Compound, Space group, System, Functional, Remark, Result, experimental value
VTaO4, Pnc2, -, PBEsol, doubtful, largest on-site spin moment 1.432 μB, -
HfVMo2, P2/m, -, SevenNet-l3i5 (machine-learned potential), -, heat of formation 0.04 eV atom⁻¹, -
Y2GaInN4, Cm, constrained to the Y2ScInN4 lattice, LDA, -, calculated band-gap energy 0.97 eV, -
InSb3Se4Te2, -, freestanding sheet, PBE, -, calculated band-gap energy 0.55 eV, -
NiAs-type TiTe, P63/mmc, -, PBE, -, a 3.697 Å; cell parameter along the c axis 7.258 Å; D_calc 6.784 g/cc; average nearest-neighbor distance 2.801 Å, "a = 3.83, c = 6.39 Å (NiAs type (B8))"
ordered W0.5Mo0.5Te2, -, "freestanding sheet, ε_biax = -1.6% in plane", Stillinger-Weber (force field), without LO-TO splitting, highest phonon wavenumber at q = 0 (without LO–TO splitting) 315 cm^-1, -
TaCrC2, P4/mmm, -, PBE, -, incompressibility 269 GPa, -
δ′-NbN, -, -, LDA, doubtful: it includes the strain energy of another functional's geometry, heat of formation -1.57 eV atom⁻¹, NbN (phase not stated): formation enthalpy = -56.2 kcal/mol (298 K)
Li2TaNbO6, R-3, -, WC, doubtful: it includes the strain energy of another functional's geometry, heat of formation -2.68 eV atom⁻¹, -
TaSiGe2, R3m, -, PET-MAD-S 1.6 (machine-learned potential), -, mean atomic volume 22.9 Å^3/atom, -
Pt6GeSi2, P-62m, -2% (0001) biaxial strain, PBE, -, mean atomic volume 15.2 Å^3/atom, -
PtCu2, C2/m, +1% biaxial strain in the (001) plane, MEAM (force field), -, elastic strain energy 1.686 meV/atom; mean in-plane stress σ∥ (positive = tensile) 2.066 GPa, -
Ge3SiO8, Cmmm, +1% biaxial strain in the (001) plane, rigid-ion Morse (force field), -, elastic strain energy 2.662 meV/atom; mean in-plane stress σ∥ (positive = tensile) 4.546 GPa, -
Ge2Sb2Se5, Cm, -0.8% (010) biaxial strain, r2SCAN, -, elastic strain energy 0.934 meV/atom; mean in-plane stress σ∥ (positive = tensile) -0.650 GPa, -
PbGe, F-43m, -, PBEsol, -, density of states N(E) averaged over approximately EF ± 0.2 eV 0.165 states/eV per atom; mean magnitude of the group velocity on the Fermi surface 8.225 10⁵ m/s, -
epsilon-TiH2, I4/mmm, -, RPBE, doubtful: it includes the strain energy of another functional's geometry, heat of formation -0.40 eV atom⁻¹, formation enthalpy = -144.3 kJ/mol (298.15 K)
ordered W0.5Mo0.5O3, Pmm2, "+2.4% biaxial strain parallel to (001), zero out-of-plane strain", PET-OMat-S (machine-learned potential), -, elastic strain energy 25.09 meV/atom; mean in-plane stress σ∥ (positive = tensile) 11.15 GPa, -
ordered ZnS0.5Se0.5, P3m1, -, LDA, -, calculated band-gap energy 1.52 eV, -
HfZrVSe6, -, "sheet, +0.5% biaxial strain in its plane", PBEsol, -, net magnetic moment μ 0.22 μ_B/atom, -
Pb2HfTiO6, P4mm, -, rev-vdW-DF2, doubtful, CBM effective mass 1.02 mₑ, -
BaSi2, P6/mmm, -, revPBE, -, density of states N(E) averaged over approximately EF ± 0.2 eV 0.592 states/eV per atom, -
Cu2ScGaO4, P-3m1, -, PBE, -, a 3.131 Å; cell parameter along the c axis 11.51 Å; D_calc 5.196 g/cc; average nearest-neighbor distance 1.908 Å, -
RhCu, Pmma, -, PET-OMat-S (machine-learned potential), -, mean atomic volume 13.2 Å^3/atom, -
WTe2, -, freestanding sheet, PBE, -, E_vac − E_CBM 3.57 eV, -
MgCdSn2O4, P4mm, constrained to the MgCdZn2O4 lattice, LDA, -, average nearest-neighbor distance 1.971 Å; average distance from the Sn site to its 6 nearest neighbors 2.296 Å, -
CoAu, R-3m, -, PBE, -, density of states N(E) averaged over approximately EF ± 0.2 eV 1.217 states/eV per atom; mean magnitude of the group velocity on the Fermi surface 3.169 10⁵ m/s; spin polarization near EF -76.53 %; largest on-site spin moment 1.807 μB, -
AgCuAl, P3m1, -, PBEsol, -, mean magnitude of the group velocity on the Fermi surface 9.326 10⁵ m/s, -
PtNiGe2, Pmn21, +3% uniaxial strain along [001], PW91, doubtful: it includes the strain energy of another functional's geometry, elastic strain energy 3.976 meV/atom, -
In2AlGaAs3Sb, Pmm2, -, PET-MAD-S 1.6 (machine-learned potential), -, mean atomic volume 27.0 Å^3/atom, -
TaVN2, P-6m2, P-6m2 atomic arrangement with 33% mixed pairs, PET-MAD-S 1.6 (machine-learned potential), -, mean atomic volume 11.3 Å^3/atom, -
LaNi4Ga, P-6m2, -, r2SCAN, -, density of states N(E) averaged over approximately EF ± 0.2 eV 0.596 states/eV per atom, -
Sn2HfZrO6, P4/mmm, -, revTPSS, doubtful: it includes the strain energy of another functional's geometry, heat of formation -2.42 eV atom⁻¹, -